Simulation summary

Sr$_{2}$OTe in P4/nmm, under 8 GPa by r²SCAN => volume per atom 24.1 A^3/atom